DFT results

We ran DFT-PBEsol on the (110) L21 TbPd2Sn surface (9.5 Å thick) and found that its electron work function is 3.27 eV.
We ran DFT-r2SCAN on Pd substituting for Bi in Ba2BiTaO6 [C2/m] (1 in 4) and found that its length of lattice vector a is 10.41 Å, its b is 6.012 Å, its lattice parameter c is 6.062 Å, its mean dopant–neighbour distance over the 6 closest atoms is 2.186 Å and its per-atom volume change ΔV/V$_0$ is -2.502 %.
We ran DFT-HSE06 on Li4Al3GaSe8 [I-4m2] and found that its calculated band gap E$_g$ is 2.61 eV.
We ran PBEsol+U on the (001) surface of wolframite-type InVO4 [P2/c] (4.9 Å film) and found that its ionization potential is 7.99 eV.
We ran DFT-PBEsol on a neutral selenium vacancy defect in a sheet of palladium selenite (periodic cell with 40 atoms) (remark: doubtful) and found that its ionization potential is 5.26 eV.
We ran DFT-PBEsol on the (0001) face of nickel [R-3m] (thickness t = 12.0 Å) and found that its density of electronic states g(E) within roughly 0.2 eV on either side of the Fermi level is 1.829 states/eV per atom, its spin polarization ratio near the Fermi energy is -81.57 % and its max. atomic spin moment m$_s$ is 0.705 μB.
We ran WC on a neutral Au-on-Ge antisite (next to 2 Au and 1 Ge) in Ba4Au5Ge3 [Cm] (36-atom cell, from the pure elements) (remark: doubtful: it includes the strain energy of another functional's geometry) and found that its formation energy is 0.49 eV.
We ran DFT-r2SCAN on MoAs2 [C2/m] and found that its density of electronic states g(E) within roughly 0.4 eV on either side of the Fermi level is 0.362 states/eV per atom.
We ran WC on neodymium copper silicide (NdCuSi) [P6$_3$/mmc] and found that its density of electronic states g(E) within roughly 0.2 eV on either side of the Fermi level is 1.631 states/eV per atom, its spin polarization ratio near the Fermi energy is 81.83 % and its max. atomic spin moment m$_s$ is 3.356 μB.
We ran PET-OMat-S (machine-learned potential) on the (0 0 1) face of gold indium antimonide (Au$_6$In$_3$Sb$_2$) [P2$_1$/c] (thickness t = 9.8 Å) (remark: doubtful: the cells may differ in a second way, such as a distortion that only some of them made, so their differences needn't come from the stated change) and found that its specific surface energy is 0.31 J m-2.
We ran MVS on a neutral molybdenum vacancy defect in MoCuAl$_4$ intermetallic [I4/mmm] (periodic cell with 24 atoms) and found that its density of electronic states g(E) within roughly 0.4 eV on either side of the Fermi level is 0.308 states/eV per atom.
When cesium palladium mercury chloride (Cs$_2$PdHgCl$_6$) [I4/mmm] is calculated with DFT-PBEsol, the calculated E$_g$^dir is 1.157 eV.
When the (11-20) face of PdNiAuIn$_2$ intermetallic [P3m1] (thickness t = 6.6 Å) is calculated with DFT-HSE06, the density of electronic states g(E) within roughly 0.2 eV on either side of the Fermi level is 0.439 states/eV per atom.
We ran DFT-PBEsol on a silicon-for-aluminum substitution (site 1 of 3) in ZrGa2-type Al$_2$Ti (sublattice concentration 1/24) and found that its density of electronic states g(E) within roughly 0.4 eV on either side of the Fermi level is 0.471 states/eV per atom.
We ran DFT-HSE06 on Rh substituting for Ge in kesterite Cu2ZnGeS4 [I-4] (1 in 4) and found that its calculated E$_{gap}$ (HOMO-LUMO) is 0.000 eV, its total spin moment m$_s$ of the cell is 1 μB and its max. atomic spin moment m$_s$ is 0.729 μB.
When ordered Ba$_{0.5}$Sr$_{0.5}$LaVO$_4$ [Amm2] is calculated with DFT-HSE06, the max. atomic spin moment m$_s$ is 1.578 μB.